oxygen vacancy, low-density amorphous InGaZnO₄, 5.53 g/cc, S3 (168-atom structural model) / HISS (remark: a learned potential made the glass; not checked against measurements; corrected for the glass's own relaxation) / activation energy for long-range migration out of the deepest trap site, charge +2 1.66 eV
a-Ga₂O₃ containing one V_O, S6 (180-atom structural model) / HISS (remark: a learned potential made the glass; not checked against measurements; corrected for the glass's own relaxation) / activation energy for long-range migration out of the deepest trap site, charge +2 2.13 eV